Computed values

Crystal	Space group	Functional	Result
rubidium beryllium fluoride (RbBe2F5)	No. 150	hybrid DFT (HSE06)	computed minimum direct band gap 9.53 eV
lithium indium rhodium oxide (LiInRh4O8)	No. 216	DD-r2SCANH with spin-orbit coupling	Eg^dir − Eg (DD-r2SCANH) 0.00 eV